DFT results

| Formula | Space group | Method | Remark | ΔHf [eV atom⁻¹] |
|---|---|---|---|---|
| MgCdZnPbS4 | I-4 | DFT-PBEsol | - | -0.76 |
| SrCd2Bi2 intermetallic | No. 164 | MS2 | doubtful: it includes the strain energy of another functional's geometry | -0.37 |
| Sc7Ni2Te2 | Imm2 | SevenNet-l3i5 (machine-learned potential) | - | -0.67 |
| VRe intermetallic | No. 11 | SOGGA | - | -0.27 |
| ZrTa3Si3Ge | No. 6 | PET-OMat-S (machine-learned potential) | - | -0.45 |
| Co2IrPd | P21/m | DFT-PBEsol | - | 0.11 |
| CoPd2AuIn2 intermetallic | No. 115 | hybrid DFT (HSE06) | - | -0.41 |
| strontium lanthanum indium oxide (SrLaInO4) | No. 107 | DFT (r2SCAN) | - | -2.77 |
| Ga2GeN | No. 194 | OFR2 | - | 0.15 |
| Ta3CrAl2C2 | P3m1 | RPA@r2SCAN | doubtful: it includes the strain energy of another functional's geometry | -0.48 |
| Mg2Pb3Se4Te | Imm2 | DFT (LDA) | doubtful: it includes the strain energy of another functional's geometry | -0.57 |
| Ir4PdNi intermetallic | No. 38 | MACE-MPA-0 (machine-learned potential) | - | 0.10 |
| InSbF6 | No. 12 | DFT (r2SCAN) | - | -2.57 |
| NaMnSb2 | P4/nmm | hybrid DFT (HSE06) | doubtful: it includes the strain energy of another functional's geometry | -0.24 |
| RbLi2SbCl6 | No. 148 | hybrid DFT (HSE06) | doubtful: it includes the strain energy of another functional's geometry | -1.54 |
| CsNa2TaSe3O | No. 8 | LAK | doubtful: it includes the strain energy of another functional's geometry | -1.60 |
| FePdNi6 intermetallic | No. 187 | PET-OMat-S (machine-learned potential) | - | 0.00 |
| CaSbAsO6 | No. 149 | hybrid DFT (HSE06) | - | -1.90 |
| strontium mercury arsenide (Sr2Hg2As3) | No. 12 | SevenNet-l3i5 (machine-learned potential) | - | -0.66 |
| Y4Cu4Se3STe4 | No. 6 | hybrid DFT (HSE06) | - | -1.29 |
| lanthanum platinum boride (LaPt12B6) | No. 166 | SCAN+rVV10 | doubtful: it includes the strain energy of another functional's geometry | -0.42 |
| CdAlInS2Te2 | C2 | DFT (LDA) | doubtful: it includes the strain energy of another functional's geometry | -0.58 |
| Ni5GeSi | No. 123 | TM | - | -0.40 |
| Bi4Sb3Se | No. 6 | DFT (LDA) | - | -0.01 |